DFT results

Task: estimate the PBE+D2 result for an Al₂PSb(112̄0) slab in R3m, rhombohedral (8.2 Å slab).
Answer: IP 5.14 eV

Q: What does DFT-PBEsol give for a GaInS₃(110) slab in C2/m, monoclinic (11.0 Å slab)?
A: The IP is 5.64 eV.